At the hybrid DFT (HSE06) level, a Lu_Hf-Zr_Hf pair in monoclinic hafnia (charge 0, spin 1/2, about C1 symmetry, nucleus: Hf with 7 O at 2.04 to 2.21 Å, 2.21 Å from the atom with the most spin) (remark: the isotropic part lacks core polarization) shows a ¹⁷⁷Hf A-tensor eigenvalue of smallest magnitude of -13.5 MHz, a principal component of A(¹⁷⁷Hf) with the second-largest magnitude of -14.4 MHz and a ¹⁷⁷Hf HFC principal value A_ii (greatest in magnitude) of -16.0 MHz.
At the RPBE//r²SCAN+rVV10 level, the reaction AlCl3 → AlCl2* + Cl* (dissociative adsorption) on Pt(111) surface, no adsorbates or surface termination groups (1.07 nm² cell) (remark: r2SCAN+rVV10 missed its lab check on barriers; its electronic state is in doubt) shows an E_a from the adsorbed state of 0.39 eV, a transition-state energy relative to the separated reactants of -0.14 eV and an activation energy of the reverse reaction of 0.04 eV.
According to r²SCAN with a full core hole, an O atom (neighbours Ga at 1.83 Å (which has 4 O), Ga at 1.85 Å (4 O), Zn at 1.97 Å (4 O)) in amorphous gallium-zinc oxide (2:1 Ga:Zn) (defect-free, quenched sample 5, 1 eV broadening, energy scale calibrated to ZnO's measured peak) (remark: such values missed their lab check; a learned potential made the glass) has an E_onset (O K-edge, σ = 0.25 Mb) of 532.96 eV, a normalized first moment of the O K-edge XAS spectrum over 528–548 eV of 538.71 eV, a position of the 1st of 3 absorption peaks at the O K edge of 534.6 eV, an energy of the 2nd of 3 maxima in the oxygen K-edge X-ray absorption spectrum of 536.2 eV and an O K-edge photoabsorption peak location (no. 3 of 3) of 545.8 eV.
According to r²SCAN-D4/SMD//B3LYP-D4 with no outer waters, the aqueous conversion of [Ba(C2H4O7P2)(H2O)4]²⁻ (distorted capped trigonal prismatic, singlet, ligand bound by 3 phosphoryl O, protonated at alcohol O) to [Ba(C2H5O7P2)(OH)(H2O)5]²⁻ (dodecahedral, singlet, ligand bound by 2 phosphoryl O, protonated at alcohol O and phosphoryl O) (balanced by liquid water; ligand, in any protonation state: 1-hydroxyethane-1,1-diphosphonate) (remark: not checked against measurements) has a standard Gibbs energy change (ΔG°, 25 °C) of 10.6 kJ/mol.
According to ωB97X-D3(BJ), gaseous MoO2(OC6H5)(acac) (acac: acetylacetonate) has a permanent dipole moment of 7.18 D.
At the r²SCAN + transition-state theory with a kT/h prefactor level, a regular O atom near the interface of amorphous SiO2 on rutile SnO2(101) (0.8 Å into the amorphous SiO2 from interface 1, total charge +1, reaction: O-H → H on another O, sought towards the channel's middle) (remark: one path at one site in one model; a route with other bond changes is lower; not checked against measurements) shows a log10(k_f/s⁻¹) with zero-point energy correction at 125 °C of -6.5, a log10(k_f/s⁻¹) with zero-point energy correction at 400 °C of 1.6, a log10 of the backward rate constant in s⁻¹, including ZPE correction, at 125 °C of 2.8 and a log10 of the backward rate constant in s⁻¹, including ZPE correction, at 400 °C of 7.2.
At the HSE06 at r²SCAN's lattice level, a Si_In center in InP (indium(III) phosphide) (charge +1, Td symmetry, local vibrational mode: the highest of 2 found about its light atoms, 3-fold degenerate) (remark: further local modes may be missing) shows an ω_harm (64-site cell, 1 k-point) of 419 cm^-1.
According to ωB97M-V/SMD//B3LYP-D4, the intermediate in the aqueous cleavage of the Zn-Se bond of Zn(OH)(H2O)2-SeH (a cluster model of ZnSe) by HBr (3 further explicit waters, etchant at 1 mol/L, its parts already together, a path on which the metal first binds the new group; at this point: with the bond whole and a new group other than water on the metal) has a Wiberg bond index of the Zn–Se bond to the leaving group of 0.35, an IAO partial charge of the central Zn of 1.40 e, an IAO-derived partial atomic charge on the Se being displaced of -0.76 e and a new-bond Zn–Br Wiberg index of 0.26.
At the r²SCAN-D4/SMD//B3LYP-D4 level, the aqueous-phase hydrolysis of the Si-Ge linkage by water in the Si(GeH3)(OH)2-GeH3 cluster representing SiGe (no further explicit waters, etchant at 1 mol/L, direct path with no adduct) (remark: this method missed its lab check; ωB97M-V's barriers for Ge and SiGe are far above those from measured etch rates) shows a ΔG‡(25 °C, largest rise from reactants or any earlier minimum) of 123.1 kJ/mol and a log10 of the per-bond transition state theory rate in s⁻¹ at 25 °C in pure H2O of -8.8.
According to DFT (r2SCAN), an O atom (bonded to 3 Ga; 3.74 Å from the defect) at an O vacancy holding two H (charge +2; as one H on metal and a hydroxyl; the missing O was bonded to 1 In and 2 Ga; nearest metals Ga at 1.8 Å, Ga at 1.9 Å, In at 2.5 Å, Ga at 3.2 Å and Ga at 3.6 Å) in amorphous indium-gallium oxide (1:5 In:Ga) (remark: not checked against measurements; a learned potential made the glass; without the cell's charged background, about 0.2 eV higher per unit of positive charge; with the core hole its sign may differ) has an initial-state ΔBE(O 1s) vs. the O mean in the defect-free film of -0.65 eV and a defect-induced initial-state shift in the O 1s binding energy of the same atom of 0.09 eV.
At the rev-vdW-DF2//r²SCAN+rVV10 level, the etch step (*Si)2GeF2 + F(g) → (*Si)GeF3 + *Si• (F• breaking the Ge-Si back bond, from the Ge side; once the site has reacted with 1 F2) on 2×1-reconstructed Si0.5Ge0.5(100) surface, one F per dimer atom (at a site where one Ge atom starts bonded to F at 1.72, F at 1.77, Si at 2.39, Si at 2.40 Å, 1.22 nm² cell) (remark: r2SCAN+rVV10 missed its lab check on barriers; a barrierless path may exist; a lower path may exist; one random arrangement of the alloy; semilocal DFT tends to lower or remove radicals' barriers; the etchant has already bound at the start; the path was followed in a higher electronic state; the saddle covers only part of the step; the saddle may be that of another motion) shows a barrier for the reverse step, starting from an intermediate of 0.39 eV.
According to HISS, a C_Si-F_i pair in 4H-silicon carbide (on the hexagonal site of Si, net spin 1 μB at charge 0 and 0 μB at charge -1, in a metastable form at charge -1) (remark: one charge is never the lowest (negative U); the pair isn't bound at some charges; such values missed their lab check) has a vertical absorption energy for exciting an electron from the defect at charge -1 to the conduction band of 1.40 eV and a vertical emission energy for radiative capture of a hole by the defect in charge state -1 of 2.28 eV.
According to r²SCAN+rVV10, the band of the rock of NH2 bonded to Si (the 3rd highest in wavenumber of 3 such; one mode per cell) at the reacting site after the step N-H* + Hf(NMe2)4 → N-Hf(NMe2)3* + HNMe2 on β-Si3N4(0001) surface terminated with 6.0 NH2 and 6.0 NH per nm² (1.5 nm² cell) (remark: the product may have lower forms) has a contribution of the assigned motion to the band of 61 %.
According to HSE06 on r²SCAN geometries, a Ga atom (bonded to 4 O at 1.81 to 1.92 Å) in amorphous gallium-zinc oxide (1:2 Ga:Zn) (defect-free, quenched sample 7) (remark: such values missed their lab check; a learned potential made the glass) has a ⁷¹Ga quadrupole coupling constant (C_Q) of -18.5 MHz.
According to PW6B95-D3(BJ)//ωB97X-D3(BJ), the reactant adduct in the vapor-phase ligand-exchange step SnCl2 + Ga(CH3)3 → Sn(CH3)Cl + Ga(CH3)2Cl (singlet) (remark: not checked against measurements) has a ΔH(298 K) relative to separated reactants of -14.8 kJ/mol.
At the DFT (PBEsol) level, cubic rocksalt (B1) GaN with zinc and tin substituting 16.7% and 16.7% of the cations, respectively (stress-free, one quasi-random Ga32Zn8Sn8N48 cell) (remark: not checked against measurements) shows a cell length a of 4.325 Å.